{"compound": "beta-Ga2Se3", "system": "element: Se", "method": "r²SCAN, with a core hole", "site-averaged selenium 3d5/2 XPS binding energy calculated with a core hole [eV]": 53.71, "site-to-site spread in Se 3d5/2 binding energy (max − min) [eV]": 0.77}